compound  system  functional  remark  mixing energy relative to 0.75 rock-salt SrO + 0.25 rock-salt BaO [meV per formula unit]
cell of 16 SrO formula units in the NaCl structure with 4 Ba substituting for Sr  one quasi-random cell, stress-free  GGA-PBEsol  not checked against measurements  39.0